DFT results

We ran LDA on tetragonal Ti<sub>2</sub>CuPd<sub>5</sub> intermetallic (I4/mmm, No. 139) ((001) plane strained biaxially by -3.6%, remaining dimensions unchanged) and found that its DOS near E<sub>F</sub> (about ±0.2 eV) is 1.244 states/eV per atom and its largest on-site spin moment is 0.003 Bohr magnetons.
We ran PBEsol on hexagonal CrRh<sub>2</sub> intermetallic (P6<sub>3</sub>/mmc, No. 194) ((11-20) plane strained biaxially by +2%, remaining dimensions unchanged) and found that its DOS near E<sub>F</sub> (about ±0.2 eV) is 0.834 states/eV per atom, its strain energy E<sub>s</sub> is 20.26 meV per atom and its mean in-plane stress (negative in compression) is 11.94 GPa.
When trigonal ScAlN<sub>2</sub> (scandium aluminum nitride) (P3m1, No. 156) ((0001) in-plane biaxial strain of -2.4%) is calculated with r²SCAN, the lowest q = 0 optical phonon frequency ν<sub>opt</sub> (minus sign if imaginary) is 88.86 cm^-1, the lattice thermal conductivity at 300 K, averaged over x, y and z is 69.12 W/mK, the κ<sub>L</sub> perpendicular to c at 300 K is 86.64 W/mK, the κ<sub>L</sub> along the c axis at 300 K is 34.07 W/mK and the isotopically pure lattice thermal conductivity κ<sub>pure</sub> at 300 K, averaged over x, y and z is 69.16 W/mK.
We ran PBEsol on tetragonal CuSc<sub>2</sub>ZrO (copper scandium zirconium oxide) (P4/mmm, No. 123) and found that its cell volume per atom is 15.9 A^3/atom.
When rhombohedral InGa<sub>4</sub>Al<sub>2</sub>As<sub>7</sub> (indium gallium aluminum arsenide) (R3m, No. 160) (cell parameters taken from InGa<sub>4</sub>Al<sub>2</sub>P<sub>7</sub>) is calculated with HSE06, the calculated band gap E<sub>g</sub> is 1.45 eV.
We ran r²SCAN on NiAu3 (P4/mmm) (-4.5% biaxial strain in the (001) plane) (remark: without LO-TO splitting) and found that its ω<sub>max</sub>(Γ) is 219 cm^-1.
We ran PBEsol on monoclinic MgSr<sub>5</sub>SeS<sub>5</sub> (Cm, No. 8) (remark: doubtful) and found that its electron band mass is 0.42 m_0.
We ran MACE-MPA-0 (machine-learned potential) on BaLa2Ir (R3m) and found that its lowest q = 0 optical phonon frequency ν<sub>opt</sub> (minus sign if imaginary) is 27.78 cm^-1.